Calculated properties

| formula | symmetry | system | method | remark | result |
|---|---|---|---|---|---|
| amorphous In-Ga-Zn oxide (In:Ga:Zn = 3:1:1) | - | Zn atom (neighbours O at 1.93, 1.97, 2.03 and 2.08 Å; H at 1.72 Å; nearest metal In at 3.02 Å; 1.72 Å from the defect) at interstitial H (charge 0; as H on metal; nearest metals Zn at 1.7 Å, In at 1.9 Å, In at 3.4 Å, In at 3.5 Å and Zn at 3.6 Å) | r2SCAN | a learned potential made the glass; the structure isn't a minimum in HSE06; the isotropic part lacks core polarization; this form is never the stable one in HSE06 | ⁶⁷Zn isotropic hyperfine parameter A_iso -61.8 MHz; ⁶⁷Zn hyperfine coupling A_xx (smallest-magnitude principal value) -42.6 MHz; intermediate-magnitude principal value of the ⁶⁷Zn hyperfine tensor -64.0 MHz; ⁶⁷Zn hyperfine coupling A_zz (largest-magnitude principal value) -78.7 MHz |
| (311) twin boundary in rutile TiO2 | - | - | r2SCAN | not checked against measurements | bulk W_sep on the GB planes 2.23 J/m² |
| amorphous Si2N2O | - | reaction Si-O + HBr → Si-Br + H-O of one molecule with one Si-O bond, at one 1.62 Å bond picked for a low transition state, with the attacked Si bonded to 2 O and 2 N, and the leaving O to 2 Si at an angle of 120° to the bond, in the product | r²SCAN+rVV10 | a learned potential made the glass; the attacked bond doesn't fully break | leaving-group distance d(Si–O_lg) at the attacked Si 1.74 Å; distance of the molecule's bromine atom from the attacked silicon atom 2.40 Å; Br(molecule)–H(transferred) distance 2.75 Å; distance d(O–H) between the leaving and transferred atoms 1.03 Å |
| gas-phase dissociative electron attachment e⁻ + Mo(NtBu)(NH2) → Mo(NH2)⁻ + NtBu | - | - | B2GP-PLYP-D3(BJ)//ωB97X-D3(BJ) | not checked against measurements | reaction threshold energy from thermochemistry at 0 K 4.50 eV |
| thermal ALD of RhSi on Si-terminated MnP-type RhSi(011) (axes b < a < c) from [RhCl(CO)2]2, then SiH3N(CH3)2 | - | doses: 10 Pa for 2 s then 100 Pa for 10 s, with 5 s purges | a mean-field microkinetic model on RPBE//rev-vdW-DF2 (worse than guessing on published processes) | this model missed its lab check; growth from the precursor alone may be false; the model has no sink for the precursor's carbon, so any that stays limits growth; no sign that the precursor is stable; some by-products' volatility is assumed; saturation is unsure, as dense layers rebuild the surface; a dose's limit may be the assumed depth at some temperatures | T_max of the ALD window (temperature scan from 50 to 400 °C) 400 °C |
| GaAs | - | point defect Ru_{Ga}, net spin 1 μB at charge 0 and 2 μB at charge -1 | HSE06 | the spin is unsure | mass-weighted structural difference ΔQ = (Σ m_i ΔR_i²)^½ between charge states 0 and -1 2.76 amu^½ Å; ΔR_max between charge states 0 and -1 0.12 Å |
| loss of Cl⁻ from NiCl₂(AsH₃) on gas-phase electron attachment to leave neutral NiCl(AsH₃) | - | - | B2GP-PLYP-D3(BJ)//ωB97X-D3(BJ) | not checked against measurements | reaction threshold energy from thermochemistry at 0 K -1.13 eV |
| gaseous ReO | - | name: rhenium monoxide | ωB97M-V//ωB97X-D3(BJ) | - | Re 6s character of the excess-electron orbital in the relaxed anion 82 %; Re 5d character of the excess-electron orbital in the relaxed anion 11 %; excess-electron orbital weight outside the occupied free-atom shells (relaxed anion) 6 %; root-mean-square orbital radius r_rms of the excess electron (relaxed anion) 2.0 Å |
| CaF2-type CoSi₂ | - | point defect Sn_{Si} | RPBE | not checked against measurements | relaxation volume ΔV_rel 11.0 Å3; rate of change of formation energy with (001) in-plane biaxial tensile strain -88 meV/%; strain derivative of the defect formation energy under uniaxial tension along [100] -27 meV/% |
| c-BN | - | C_{N}–Hᵢ complex, charge 0, atom: C with 1 H at 1.07 Å and 4 B at 1.56 to 1.69 Å, part of the defect | HSE06 ΔSCF on r²SCAN geometries | such values missed their lab check | ΔE_B(C 1s) relative to C_N (q = -1) 2.87 eV |
| diffusion of the Co self-interstitial along the coincidence interface of B20 CoSi(001) with TiN(001) | - | matched at 4:9 surface cells, rotated by 0°, TiN strained by -2.4% and -2.4% | RPBE | the same calculation in r2SCAN missed its lab check; an idealized interface; not relaxed in its magnetic state; the interface was relaxed in a higher electronic state | E_seg relative to the same defect in bulk CoSi (negative = bound) -4.22 eV |
| Si-Si oxidation in SiH₂(SiH₃)-SiH₃ (Si cluster model) by aqueous H₂O₂ + NH₃ | - | 3 further explicit waters, etchant at 1 mol/L, its parts already together, multistep oxidation | ωB97M-V/SMD//B3LYP-D4 | this method missed its lab check | ΔG‡ component at 25 °C from the electronic energy in vacuum 41.4 kJ mol⁻¹; continuum solvation contribution to the Gibbs energy of activation at 25 °C -14.0 kJ mol⁻¹; vibrational zero-point term in the activation Gibbs energy at T = 25 °C 5.6 kJ mol⁻¹; thermal enthalpy term in the activation free energy at 25 °C 0.7 kJ mol⁻¹; entropic contribution (−TΔS‡) to the Gibbs free energy of activation at 25 °C 52.4 kJ mol⁻¹ |
| the reaction AlH2(N(CH3)3)* → AlH(N(CH3)3)* + H* on Ir(111) | - | - | r²SCAN+rVV10//rev-vdW-DF2 | the same calculation in rev-vdW-DF2 missed its lab check | forward activation barrier from the adsorbed reactant 0.17 eV |
| a-In-Ga-O (cation ratio In:Ga = 2:1) | - | O atom (bonded to 2 In and 2 Ga; 3.03 Å from the defect) at an O vacancy (charge +2; the missing O was bonded to 1 In and 2 Ga; nearest metals Ga at 2.1 Å, In at 2.4 Å, Ga at 2.6 Å, In at 3.3 Å and In at 3.3 Å) | LAK on r²SCAN geometries | such values missed their lab check; a learned potential made the glass | NQCC C_Q for ¹⁷O 1.87 MHz |
| WO3 | P21/c | interstitial F | r²SCAN with HSE06 band edges | a lower state may be missing | q_min (lowest stable charge state) -1 e |
| oxygen vacancy containing a single hydrogen atom, low-density amorphous InGaZnO₄, 5.24 g/cc | - | 24 sampled sites that can trap electrons, Fermi level at the conduction band minimum | HISS | a learned potential made the glass; not checked against measurements | fraction of sites with stable charge state +1 83 %; fraction of sites with stable charge state -1 17 % |